Simulation summary

| formula | symmetry | case | theory | remark | result |
|---|---|---|---|---|---|
| HfZrO4 | Pc | nitrogen-titanium pair (N_O–Ti_Hf), atomically ordered alloy, global-minimum geometry for each charge state q | DD-r²SCAN | not checked against measurements | lowest of the three principal elastic dipole components, charge -1, Fermi level pinned to the VBM (positive = lattice dilation) -4.5 eV; middle eigenvalue of the elastic dipole tensor, charge state -1, E_F at the valence band maximum (positive for lattice expansion) -2.2 eV; highest principal component of the elastic dipole tensor, P_max (charge state -1, Fermi level at the valence band maximum, positive for expansion of the host) 1.6 eV |
| corundum (Al2O3) | - | zinc-vacancy pair (Zn_Al–V_O), charge-state-specific ground-state geometry | DD-r²SCAN | not checked against measurements | lowest of the three principal elastic dipole components, charge +1, Fermi level pinned to the VBM (positive = lattice dilation) 3.9 eV; middle eigenvalue of the elastic dipole tensor, charge state +1, E_F at the valence band maximum (positive for lattice expansion) 9.7 eV; highest principal component of the elastic dipole tensor, P_max (charge state +1, Fermi level at the valence band maximum, positive for expansion of the host) 14.8 eV |
| monoclinic HfO2 | P21/c | In on Hf's site next to In on Hf's site, in its lowest form at each charge | HSE06 | not checked against measurements | algebraically smallest eigenvalue of P_ij, the elastic dipole tensor, in the 0 charge state (positive if the crystal expands) 1.5 eV; intermediate eigenvalue of the elastic dipole tensor in charge state 0 (positive for lattice expansion) 8.6 eV; largest eigenvalue of the defect force-dipole tensor at charge 0 (positive when the defect expands the lattice) 14.6 eV |
| 4H-SiC | - | arsenic-nitrogen pair (As_Si–N_i), charge-state-specific ground-state geometry | r2SCAN | not checked against measurements | lowest of the three principal elastic dipole components, charge +1, Fermi level pinned to the VBM (positive = lattice dilation) 9.6 eV; middle eigenvalue of the elastic dipole tensor, charge state +1, E_F at the valence band maximum (positive for lattice expansion) 12.5 eV; highest principal component of the elastic dipole tensor, P_max (charge state +1, Fermi level at the valence band maximum, positive for expansion of the host) 35.6 eV |
| α-quartz SiO2 | P3_221 | carbon-nitrogen pair (C_O–N_O), charge-state-specific ground-state geometry | HSE06 | depends on the cell's size; not checked against measurements | lowest of the three principal elastic dipole components, charge +1, Fermi level pinned to the VBM (positive = lattice dilation) -15.0 eV; middle eigenvalue of the elastic dipole tensor, charge state +1, E_F at the valence band maximum (positive for lattice expansion) -5.1 eV; highest principal component of the elastic dipole tensor, P_max (charge state +1, Fermi level at the valence band maximum, positive for expansion of the host) 1.2 eV |
| β-Ga2O3 | - | vanadium incorporated on the gallium sublattice, charge-state-specific ground-state geometry | r2SCAN | the supercell may bias an open shell's anisotropy; not checked against measurements | algebraically smallest eigenvalue of P_ij, the elastic dipole tensor, in the 0 charge state (positive if the crystal expands) 1.4 eV; intermediate eigenvalue of the elastic dipole tensor in charge state 0 (positive for lattice expansion) 2.0 eV; largest eigenvalue of the defect force-dipole tensor at charge 0 (positive when the defect expands the lattice) 2.4 eV |
| hexagonal La2O3 | P-3m1 | N on O's site next to Zr on La's site, in its lowest form at each charge | DD-r²SCAN | not checked against measurements | algebraically smallest eigenvalue of P_ij, the elastic dipole tensor, in the 0 charge state (positive if the crystal expands) -5.1 eV; intermediate eigenvalue of the elastic dipole tensor in charge state 0 (positive for lattice expansion) -5.1 eV; largest eigenvalue of the defect force-dipole tensor at charge 0 (positive when the defect expands the lattice) -1.5 eV |
| wurtzite ZnO | P63mc | In on Zn's site next to a vacancy of O, in its lowest form at each charge | HSE06 | the pair may not be bound; not checked against measurements | lowest of the three principal elastic dipole components, charge +3, Fermi level pinned to the VBM (positive = lattice dilation) 18.5 eV; middle eigenvalue of the elastic dipole tensor, charge state +3, E_F at the valence band maximum (positive for lattice expansion) 26.5 eV; highest principal component of the elastic dipole tensor, P_max (charge state +3, Fermi level at the valence band maximum, positive for expansion of the host) 26.5 eV |